With RPBE, we obtain for Ni(111) under a biaxial tensile strain of 3% an εd − EF of surface-layer Ni of -1.34 eV.